HSE06-D3(BJ)//r2SCAN+rVV10 run on amorphous HfO2 with 6.7 × 10¹⁴ F atoms/cm², reaction [C4H9S]* + MoCl5 → Cl* + [C4H9S]MoCl4 at a full inhibitor layer of butanethiol (bound by BuSH + F* → C4H9S* + HF; 4.2 per nm²), less one molecule per cell,, simulation cell cross-section 1.19 nm² (remark: not checked against measurements; one patch of a glass that a learned potential made; the slab has a lower form) finished: reaction energy (from the separated reactants to the adsorbed products) = -1.44 eV, reaction energy (from the separated reactants to the separated products) = -0.03 eV